Computed values

formula; space group; system; theory; remark; result
amorphous mixed oxide of indium, gallium and zinc in the atomic proportions 10:1:1; -; "In atom (bonded to 6 O; 3.84 Å from the defect) at an O vacancy holding one H (charge -1; as H on metal; the missing O was bonded to 3 In; nearest metals Ga at 1.6 Å, In at 2.1 Å, In at 2.1 Å, In at 2.2 Å and In at 3.9 Å)"; r²SCAN; "such values missed their lab check, which had only other elements; a learned potential made the glass; it may ionize in a larger cell; metals trap two of the electrons, and in HSE06 such forms are almost never as stable as charge +1"; "¹¹⁵In quadrupolar coupling constant C_Q 174 MHz; quadrupolar asymmetry parameter η_Q 0.62"
otherwise H-covered diamond(001)-2×1; -; reaction H(g) + CH3* → CH2* + H2(g) (abstraction by a radical) at a surface C atom, a neighbouring C bears H, 1.01 nm² cell; transition-state theory on RPBE//r2SCAN+rVV10; r2SCAN+rVV10 missed its lab check on barriers; "log10 r (r in s⁻¹ per free site), from the gas phase at 1 Torr and 700 °C 4.1; log10 r (r in s⁻¹ per free site), from the gas phase at 1 Torr and 900 °C 4.3; log10 r (r in s⁻¹ per free site), from the gas phase at 1 Torr and 1100 °C 4.5"
amorphous oxide of In and Ga in the atomic ratio 2:1; -; "O atom (bonded to 3 In and 1 Ga; 3.20 Å from the defect) at an O vacancy holding one H (charge +1; as H on metal; the missing O was bonded to 1 In and 2 Ga; nearest metals Ga at 2.1 Å, Ga at 2.5 Å, In at 3.1 Å, Ga at 3.2 Å and Ga at 3.6 Å)"; LAK on r2SCAN geometries; "such values missed their lab check; a learned potential made the glass"; C_Q(¹⁷O) -2.88 MHz
CH2C(O)CHC(C)O* + O* → CHC(O)CHC(C)O* + OH* step on the (111) surface of Mo; -; -; rev-vdW-DF2; this method missed its lab check; energy barrier measured from the isolated adsorbed reactants 1.44 eV
GaSb; F-43m, No. 216; coherent twin boundary with (111) as the twin plane, a rotation twin, under 2% compressive biaxial strain in the plane; LDA on r2SCAN geometries; not checked against measurements; fault energy per unit area 15.1 mJ/m²
Ti-doped polar orthorhombic HfO2 (Pca2₁) with Ti on 6.25% of cation sites; -; (111) film at -3% biaxial strain, one quasi-random Hf30Ti2O64 cell, uniform polarization reversal with oxygen crossing the cation planes, through Pbcm; r2SCAN+rVV10; not checked against measurements; "switching barrier E_b 119.2 meV per formula unit; reaction energy of polarization switching, E_final − E_initial, without dopant rearrangement -5.0 meV per formula unit; ferroelectric polarization P_s along c, half of the total reversal 2P_s 65.6 μC cm⁻²; out-of-plane spontaneous polarization 39.6 μC cm⁻²"
zinc-blende AlAs; F-43m; C on Al's site, charge +1; r²SCAN; -; off-center displacement of C 0.00 angstrom
pair of neutral Sc atoms in vacuum; -; lowest electronic state found, relative to the separate atoms; scalar-relativistic Hartree-Fock; not checked against measurements; "pair potential V(r) at r = 1.1 Å 58.08 eV; pair potential V(r) at r = 1.2 Å 40.40 eV; pair potential V(r) at r = 1.3 Å 28.04 eV; pair potential V(r) at r = 1.4 Å 19.60 eV; pair potential V(r) at r = 1.5 Å 13.87 eV; pair potential V(r) at r = 1.6 Å 10.07 eV"
low-density SiO2 glass; -; one CH4 molecule, at one cell's lowest site, centred 3.45 Å from the nearest atom of the undisturbed glass, closest contact H to O 2.93 Å, at rest; r2SCAN+rVV10; the glass is a bond-switching model; "net molecular charge (Bader) 0.00 e; max. bond length (molecule) 1.093 angstrom; maximum displacement d_max of any glass atom 0.02 angstrom; deformation energy of the glass 0.00 eV"
freestanding (001)-oriented ZrO2 thin film 6 cation layers thick, cut from the ferroelectric orthorhombic Pca2_1 phase; -; polar axis c, 1×2 cell, with 2 × (OH⁻ added on the positive face and H⁺ added on the negative face), doped with 1 Sr for Zr and 1 O vacancy per 53 Å² cell, dopants in the outermost cation layer at the polarization's positive face; PBEsol on r2SCAN+rVV10 geometries; not checked against measurements; E_sol (from rock-salt SrO, releasing m-ZrO2) -1.234 eV per Sr
zero-bias MIM junction of FE Hf0.5Zr0.5O2(111) (Pca2_1) with Ru(0001) on both sides; -; 10 cation planes thick, ordered alloy, hcp Ru strained to fit the film, abrupt single-domain model, polarization counted from cubic fluorite, at the interface that the polarization points away from; r2SCAN+rVV10; not checked against measurements; "interfacial Hf–Ru contact density (Hf in the film, Ru in the electrode) 15.5 per nm²; minimum distance between Hf in the film and Ru in the electrode 3.00 angstrom; mean contact distance between the film's hafnium and the electrode's ruthenium atoms 3.43 angstrom"
Zr in place of Hf at the 180° domain wall on (100) in polar orthorhombic (Pca21) HfO2; -; with the tetragonal pattern kept and the polar layers in register, charge 0, defect at (0, 0, 0) of the non-polar parent's cell, one defect per 51 Å² of wall; LDA on r2SCAN+rVV10 geometries; "not checked against measurements; the fixed cell favours places midway through a step"; trapping energy of the defect at the domain wall, positive if attractive 0.007 eV
reaction CH4* → CH3* + H* on Al/Ni-terminated NiAl(110) precovered with 8.5 CH3 per nm²; -; 0.94 nm² cell; harmonic transition-state theory on optB88-vdW//rev-vdW-DF2; "the same calculation in rev-vdW-DF2 missed its lab check on clean surfaces' barriers; the barrier may be too high, as the path starts above the reactants' lowest state"; "log10 of the forward rate coefficient in s⁻¹ at 200 °C -15.0; log10 of the forward rate coefficient in s⁻¹ at 300 °C -10.7; log10 of the forward rate coefficient in s⁻¹ at 400 °C -7.6; log10 of the backward rate constant in site⁻¹ s⁻¹ at 300 °C and unit coverages 6.3; log10(s_r) at 300 °C, with s_r the reactive sticking coefficient without blocking by the layer -21.9"
Si_Ni at the Σ11 (113)[1-10] symmetric tilt grain boundary in CaF2-type NiSi2; -; one antisite atom per 0.72 nm²; RPBE; not checked against measurements; energy change on moving the solute from a substitutional site in bulk NiSi2 to the most stable segregation site -0.49 eV
clean Cu(111); -; "reaction Ru(dmbd)(CO)3 → Ru(CO)3* + dmbd* (Ru(dmbd)(CO)3 = tricarbonyl(2,3-dimethylbutadiene)ruthenium) at a full inhibitor layer of pyridine (bound by pyridine → C5H4N* + ½ H2; 4.7 per nm²), 1.48 nm² cell, gas at 10 Pa"; transition-state theory on r2SCAN+rVV10; "not checked against measurements; a surface atom is drawn up, over an unknown barrier; from a constrained structure, not a true saddle; with estimated vibrations"; "log10(ν / s⁻¹) of the reaction out of the adsorbed state at 250 °C 11.1; log10 of the first-order rate constant for reaction of the adsorbed species, in s⁻¹, at 250 °C -25.0"
reaction Ru(C6H6)(chd)* → Ru(C6H6)* + chd* on Ru(0001) precovered with 7.5 H per nm²; -; 1.59 nm² cell, chd: 1,3-cyclohexadiene; harmonic transition-state theory on r2SCAN+rVV10//rev-vdW-DF2; "the same calculation in rev-vdW-DF2 missed its lab check on clean surfaces' barriers; only an estimate, as no saddle converged; may be too fast, as any rise to the separated fragments isn't counted"; "log10 of the forward rate coefficient in s⁻¹ at 200 °C -24.2; log10 of the forward rate coefficient in s⁻¹ at 300 °C -17.6; log10 of the forward rate coefficient in s⁻¹ at 400 °C -12.9; log10(s_r) at 300 °C, with s_r the reactive sticking coefficient without blocking by the layer -17.9"